Simulation summary

When CHCHCHCHCHO* + O* → CHCCHCHCHO* + OH* on Mo(110) is calculated with r2SCAN+rVV10//rev-vdW-DF2 (remark: the same calculation in rev-vdW-DF2 missed its lab check), the activation barrier from the separately adsorbed reactants is 1.65 eV.
When C2H5* + O* → CH3CH* + OH* on Ru(10-15) is calculated with optB88-vdW//rev-vdW-DF2 (remark: the same calculation in rev-vdW-DF2 missed its lab check), the activation barrier from the separately adsorbed reactants is 1.61 eV.